CrAsS3 (No. 2) by r2SCAN+rVV10 -> Λ at κ_cum/κ_L = 0.5 (r2SCAN phonon BTE, 300 K) 37.6 nm, four-phonon scattering fraction for heat-carrying modes at 300 K from the Boltzmann transport equation with r2SCAN 4.2 %
PbAl4O7 (No. 15) by r²SCAN -> Λ at κ_cum/κ_L = 0.5 (r2SCAN phonon BTE, 300 K) 9.2 nm, lattice contribution to the thermal conductivity at 300 K (directional average, single isotope per element, r2SCAN + BTE) 5.02 W/m·K, four-phonon scattering fraction for heat-carrying modes at 300 K from the Boltzmann transport equation with r2SCAN 10.6 %